Simulation summary

Task: estimate the r2SCAN result for BaAu9Sb2 (space group R-3m).
Answer: resistivity times mean free path along worst axis 32.4 ×10⁻¹⁶ Ω m²

Task: estimate the r2SCAN result for the Zr-Ru-Sn compound ZrRuSn (space group P6̄2m).
Answer: mean Bader charge (Zr) 1.54 e, mean Bader charge (Ru) -1.36 e and mean Bader charge (Sn) -0.17 e

Q: What does r2SCAN+U give for Ca3Cr2O8 (space group C2)?
A: The calculated band gap is 0.52 eV.

Task: estimate the r2SCAN result for TaNb (space group Pm-3m).
Answer: unscreened plasma energy of free electrons 8.97 eV, lowest plasmon 11.27 eV, plasmonic quality −ε1/ε2 at 633 nm 0.29, sunlight absorbed by an opaque piece 32 %, daylight through a 10 nm film 34 % and mean interband ε2 from 800 to 2500 nm 6.9